[OFR2] Nb (Fd3̄m, #227): electronic density of states near the Fermi level (within about 0.2 eV) = 1.009 states/eV per atom
[LDA] Nb₆WPt (I4/mmm, #139): electronic density of states near the Fermi level (within about 0.2 eV) = 0.771 states/eV per atom
[r2SCAN+rVV10] Sr₂Zn₂In₂Al₃Ga (C2, #5): electronic density of states near the Fermi level (within about 0.2 eV) = 0.248 states/eV per atom
[HSE06] CuO (P4₂/mmc, #131): electronic density of states near the Fermi level (within about 0.2 eV) = 0.364 states/eV per atom, average vF = 4.153 10⁵ m/s
[PBEsol] Ru₂GeSi (Fm3̄m, #225): electronic density of states near the Fermi level (within about 0.2 eV) = 0.177 states/eV per atom, average vF = 8.563 10⁵ m/s, shear modulus (VRH average) = 102.0 GPa, aggregate Young's modulus Y (VRH) = 270.5 GPa, second-order elastic constant C11 = 485.7 GPa, second-order elastic constant C12 = 143.8 GPa
[HSE06] VPd₂Ni (P4/mmm, #123), same cell size and shape as VPd₂Au: electronic density of states near the Fermi level (within about 0.2 eV) = 0.417 states/eV per atom, spin polarization around the Fermi energy = 10.93 %, largest on-site spin moment = 2.296 μ_B
[PBEsol] MgAgInSn (P3m1), on the lattice of MgPdInSn: electronic density of states near the Fermi level (within about 0.2 eV) = 0.294 states/eV per atom, average vF = 9.144 10⁵ m/s, Drude ħω_p (rms average over x, y and z) = 5.746 eV, bare in-plane plasma frequency ωp,ab = 5.871 eV, free-carrier plasma energy in the c direction = 5.487 eV, orientationally averaged ρλ figure of merit = 15.30 10⁻¹⁶ Ω m²
[HISS] Au₂Al (Cmc2₁, #36): electronic density of states near the Fermi level (within about 0.2 eV) = 0.235 states/eV per atom
[HSE06] Y₃PdAg₂ (P4/mmm, #123), P = 1.5 GPa: electronic density of states near the Fermi level (within about 0.2 eV) = 0.637 states/eV per atom
[r2SCAN] Ir5RhSi4 (C2/m): electronic density of states near the Fermi level (within about 0.2 eV) = 0.210 states/eV per atom
[HSEsol+SOC] TiIr₂Al (I4/mmm, #139): electronic density of states near the Fermi level (within about 0.2 eV) = 0.185 states/eV per atom, average vF = 8.879 10⁵ m/s
[HSE06] Zr₂GaC (R3m, #160): electronic density of states near the Fermi level (within about 0.2 eV) = 0.239 states/eV per atom, average vF = 6.277 10⁵ m/s
[HSE06] Ru₃Ni₃Ge₂Si (P6̄2m, #189): electronic density of states near the Fermi level (within about 0.2 eV) = 0.680 states/eV per atom
[r2SCAN+SOC] MgCdInBi (Pmmm, #47): electronic density of states near the Fermi level (within about 0.2 eV) = 0.370 states/eV per atom, average vF = 9.457 10⁵ m/s
[r2SCAN] W₅Ru₃ (Cmmm, #65): electronic density of states near the Fermi level (within about 0.2 eV) = 0.543 states/eV per atom
[r2SCAN+SOC] Mo₄InGeC₂ (P6̄m2, #187): electronic density of states near the Fermi level (within about 0.2 eV) = 0.512 states/eV per atom
[HSE06] RhGeO₄ (Cmmm, #65): electronic density of states near the Fermi level (within about 0.2 eV) = 0.324 states/eV per atom, shear modulus (VRH average) = 119.6 GPa, aggregate Young's modulus Y (VRH) = 312.2 GPa, ν (Hill average) = 0.305, vL (polycrystal) = 7.941 km s⁻¹, aggregate shear-wave velocity VS = 4.204 km s⁻¹
[PBEsol] BaSc₂Ag₃ (P4/mmm, #123): electronic density of states near the Fermi level (within about 0.2 eV) = 0.757 states/eV per atom, Drude ħω_p (rms average over x, y and z) = 4.046 eV, bare in-plane plasma frequency ωp,ab = 4.479 eV, free-carrier plasma energy in the c direction = 3.000 eV, orientationally averaged ρλ figure of merit = 14.23 10⁻¹⁶ Ω m², ab-plane ρ × λ = 11.89 10⁻¹⁶ Ω m²
[r2SCAN] Sc₂NbGaC (P4/mmm, #123): electronic density of states near the Fermi level (within about 0.2 eV) = 0.558 states/eV per atom
[WC] Sb₃GaN₄ (P3m1, #156): electronic density of states near the Fermi level (within about 0.2 eV) = 0.338 states/eV per atom
[HSE06] Zr₃C₂N (P3̄m1, #164): electronic density of states near the Fermi level (within about 0.2 eV) = 0.141 states/eV per atom
[AM05] Pd₂CuSn₄ (R3̄m, #166), applied [0001]–[11̄00] shear of +5.4%: electronic density of states near the Fermi level (within about 0.2 eV) = 0.376 states/eV per atom
[PBEsol] Nb3RuCN3 (Pm), on the lattice of Mo3RuCN3: electronic density of states near the Fermi level (within about 0.2 eV) = 0.357 states/eV per atom
[AM05] Au2In2SnSb (R3m): electronic density of states near the Fermi level (within about 0.2 eV) = 0.344 states/eV per atom